| Crystal | Case | Theory | Remark | Outward kinetic energy left to the O once it has escaped (estimated after a recoil of 10.17 eV) [eV] | Outward kinetic energy left to the O once it has escaped (estimated after a recoil of 12.44 eV) [eV] |
|---|---|---|---|---|---|
| bare anatase TiO2(001) | recoil ejection of O from the surface, PKA: O with 2 O–Ti bonds to the surface, depth from topmost atom: 0.01 Å, direction: outward normal, cell: 1.28 nm², temperature: 0 K | r²SCAN molecular dynamics | not checked against measurements | 0.29 | 2.93 |